DFT results

With r2SCAN, we obtain for Sc2Pd2GaAl3 [Cm] a scandium 3d occupation number per atom of 1.8, a mean energy of the filled scandium 3d states measured from the Fermi level of -1.85 eV, a palladium 4d occupation number per atom of 9.3, a mean energy of the filled palladium 4d states measured from the Fermi level of -4.02 eV, a gallium 4s occupation number per atom of 1.1 and a mean energy of the filled gallium 4s states measured from the Fermi level of -6.81 eV.
Calculations on Ca3Ti2Si3O12 [Ia-3d] with r²SCAN+U yield a titanium 3d occupation number per atom of 2.1, a normalized first moment of the occupied Ti 3d projected density of states about the VBM of -3.33 eV, a silicon 3p occupation number per atom of 0.9, a normalized first moment of the occupied Si 3p projected density of states about the VBM of -6.69 eV, an oxygen 2p occupation number per atom of 5.2 and a normalized first moment of the occupied O 2p projected density of states about the VBM of -5.02 eV.
With r2SCAN, we obtain for YZn5Ga2 [Immm] a gallium 4p occupation number per atom of 3.4 and a mean energy of the filled gallium 4p states measured from the Fermi level of -3.38 eV.
Calculations on CsNiVBr6 [C2] with r²SCAN+U+rVV10 yield a cesium 5p occupation number per atom of 6.0, a normalized first moment of the occupied Cs 5p projected density of states about the VBM of -7.21 eV, a nickel 3d occupation number per atom of 8.3, a normalized first moment of the occupied Ni 3d projected density of states about the VBM of -3.45 eV, a vanadium 3d occupation number per atom of 3.4 and a normalized first moment of the occupied V 3d projected density of states about the VBM of -1.61 eV.
With r2SCAN, we obtain for La2Pd4Ge3Si [P-4m2] a lanthanum 5d occupation number per atom of 2.1, a mean energy of the filled lanthanum 5d states measured from the Fermi level of -2.51 eV, a lanthanum 4f occupation number per atom of 0.2, a mean energy of the filled lanthanum 4f states measured from the Fermi level of -1.99 eV, a palladium 4d occupation number per atom of 9.2 and a mean energy of the filled palladium 4d states measured from the Fermi level of -3.70 eV.
With r2SCAN, we obtain for Ta3NbGe2C2 [P3m1] a germanium 4p occupation number per atom of 2.9, a mean energy of the filled germanium 4p states measured from the Fermi level of -3.46 eV, a carbon 2p occupation number per atom of 3.2 and a mean energy of the filled carbon 2p states measured from the Fermi level of -5.06 eV.
Calculations on CoMnO3 [C2/m] with r²SCAN+U yield a cobalt 3d occupation number per atom of 7.2, a normalized first moment of the occupied Co 3d projected density of states about the VBM of -2.84 eV, a manganese 3d occupation number per atom of 4.8, a normalized first moment of the occupied Mn 3d projected density of states about the VBM of -4.48 eV, an oxygen 2p occupation number per atom of 5.0 and a normalized first moment of the occupied O 2p projected density of states about the VBM of -3.80 eV.
Calculations on CaNi4SbAs2 [P4/mmm] with r2SCAN yield an arsenic 4s occupation number per atom of 1.7, a mean energy of the filled arsenic 4s states measured from the Fermi level of -12.09 eV, an arsenic 4p occupation number per atom of 4.0 and a mean energy of the filled arsenic 4p states measured from the Fermi level of -4.35 eV.
With r²SCAN+rVV10, we obtain for AsS2 [C2] an arsenic 4s occupation number per atom of 1.8, a normalized first moment of the occupied As 4s projected density of states about the VBM of -10.19 eV, an arsenic 4p occupation number per atom of 2.7, a sulfur 3p occupation number per atom of 4.3 and a normalized first moment of the occupied S 3p projected density of states about the VBM of -3.10 eV.
With r²SCAN+U+rVV10, we obtain for KLiFeCl4 [P21] a potassium 3p occupation number per atom of 6.0, a normalized first moment of the occupied K 3p projected density of states about the VBM of -12.37 eV, an iron 3d occupation number per atom of 6.2, a normalized first moment of the occupied Fe 3d projected density of states about the VBM of -3.46 eV, a chlorine 3p occupation number per atom of 5.7 and a normalized first moment of the occupied Cl 3p projected density of states about the VBM of -2.32 eV.
Calculations on NiPt8Cu2 [C2/m] with r2SCAN yield a nickel 3d occupation number per atom of 8.6, a mean energy of the filled nickel 3d states measured from the Fermi level of -2.28 eV, a platinum 5d occupation number per atom of 9.0, a mean energy of the filled platinum 5d states measured from the Fermi level of -3.43 eV, a copper 3d occupation number per atom of 9.7 and a mean energy of the filled copper 3d states measured from the Fermi level of -2.33 eV.
Calculations on Li4HfVO6 [C2] with r²SCAN+U yield a hafnium 5d occupation number per atom of 1.8, a normalized first moment of the occupied Hf 5d projected density of states about the VBM of -4.47 eV, a vanadium 3d occupation number per atom of 2.9, a normalized first moment of the occupied V 3d projected density of states about the VBM of -3.59 eV, an oxygen 2p occupation number per atom of 5.1 and a normalized first moment of the occupied O 2p projected density of states about the VBM of -3.39 eV.
Calculations on Ca2Ni3Al9 [Cmcm] with r2SCAN yield a nickel 3d occupation number per atom of 8.9, a mean energy of the filled nickel 3d states measured from the Fermi level of -2.40 eV, an aluminum 3p occupation number per atom of 2.4 and a mean energy of the filled aluminum 3p states measured from the Fermi level of -3.47 eV.
Calculations on Ca2RhCuIn [Imm2] with r2SCAN yield an indium 5p occupation number per atom of 2.8 and a mean energy of the filled indium 5p states measured from the Fermi level of -2.38 eV.
With r2SCAN, we obtain for Sr2Pt3Au4 [Fmmm] a platinum 5d occupation number per atom of 9.2, a mean energy of the filled platinum 5d states measured from the Fermi level of -2.83 eV, a gold 5d occupation number per atom of 9.8 and a mean energy of the filled gold 5d states measured from the Fermi level of -4.18 eV.
Calculations on Na3Tl(PO4)2 [C2/m] with r2SCAN yield a thallium 6s occupation number per atom of 0.7, a normalized first moment of the occupied Tl 6s projected density of states about the VBM of -6.19 eV, a thallium 6p occupation number per atom of 0.7, a normalized first moment of the occupied Tl 6p projected density of states about the VBM of -4.48 eV, a phosphorus 3p occupation number per atom of 1.1 and a normalized first moment of the occupied P 3p projected density of states about the VBM of -4.83 eV.
Calculations on Tl2SnTeS5 [Cmc21] with r²SCAN+rVV10 yield a tellurium 5s occupation number per atom of 1.9, a normalized first moment of the occupied Te 5s projected density of states about the VBM of -11.98 eV, a tellurium 5p occupation number per atom of 3.1, a sulfur 3p occupation number per atom of 4.6 and a normalized first moment of the occupied S 3p projected density of states about the VBM of -2.96 eV.
With r2SCAN, we obtain for Rb2RuBr2F4 [P-1] a fluorine 2p occupation number per atom of 5.6 and a normalized first moment of the occupied F 2p projected density of states about the VBM of -4.63 eV.
Calculations on SrCuScS3 [C2/m] with r2SCAN yield a copper 3d occupation number per atom of 9.8, a normalized first moment of the occupied Cu 3d projected density of states about the VBM of -1.77 eV, a scandium 3d occupation number per atom of 1.6, a sulfur 3p occupation number per atom of 5.1 and a normalized first moment of the occupied S 3p projected density of states about the VBM of -3.35 eV.
With r2SCAN, we obtain for Y2AsO [R-3m] an oxygen 2p occupation number per atom of 4.9 and a mean energy of the filled oxygen 2p states measured from the Fermi level of -5.69 eV.
With r²SCAN+rVV10, we obtain for C12H6O4S4 [P21/c] a sulfur 3p occupation number per atom of 2.6 and a normalized first moment of the occupied S 3p projected density of states about the VBM of -5.45 eV.
With r2SCAN, we obtain for SrAuSn [P-6m2] a gold 5d occupation number per atom of 9.7, a mean energy of the filled gold 5d states measured from the Fermi level of -4.66 eV, a tin 5s occupation number per atom of 1.7, a mean energy of the filled tin 5s states measured from the Fermi level of -7.35 eV, a tin 5p occupation number per atom of 3.5 and a mean energy of the filled tin 5p states measured from the Fermi level of -2.20 eV.
Calculations on La5Te6 [C2/m] with r²SCAN+rVV10 yield a lanthanum 5d occupation number per atom of 2.1, a lanthanum 4f occupation number per atom of 0.2, a mean energy of the filled lanthanum 4f states measured from the Fermi level of -2.39 eV, a tellurium 5s occupation number per atom of 1.6, a mean energy of the filled tellurium 5s states measured from the Fermi level of -11.78 eV and a tellurium 5p occupation number per atom of 4.4.
With r2SCAN, we obtain for Ti3PdPt2Zn2Al [Amm2] a titanium 3d occupation number per atom of 3.0, a mean energy of the filled titanium 3d states measured from the Fermi level of -1.96 eV, a palladium 4d occupation number per atom of 9.3, a mean energy of the filled palladium 4d states measured from the Fermi level of -3.97 eV, a platinum 5d occupation number per atom of 8.9 and a mean energy of the filled platinum 5d states measured from the Fermi level of -4.26 eV.